hexagonal WZr₂B₆ (space group P6/mmm)
functional: r²SCAN
field gradient Vzz (B): -0.45 ×10²¹ V/m²
field gradient's asymmetry (B): 0.08
quadrupole coupling size (B): 0.446 MHz
highest NQR line (B): 0.223 MHz

triclinic C₉H₁₀ClN₃O₅Ru (space group P-1)
functional: r²SCAN+rVV10
mean Bader charge (Ru): 1.13 e
mean Bader charge (C): 0.72 e
mean Bader charge (O): -1.10 e
mean Bader charge (N): -1.09 e
mean Bader charge (H): 0.18 e
mean Bader charge (Cl): -0.65 e